Calculated properties

SevenNet-l3i5 (machine-learned potential) gives Pt2Cu3Al3 [P-62m] a bulk modulus K of 112 GPa.